{"formula": "the gas-phase oxidative addition RhCl(CO) + PH3 → RhH(PH2)Cl(CO)", "xc": "ωB97X-D3(BJ)", "Hirshfeld partial charge on the Rh atom of the first reactant [e]": 0.40, "bond distance d(P–H) (reactant 2, reacting bond) [Å]": 1.42, "BO_Mayer(P–H) of the reacting bond in reactant 2": 0.98, "Hirshfeld (stockholder) charge of phosphorus in the second reactant [e]": 0.02}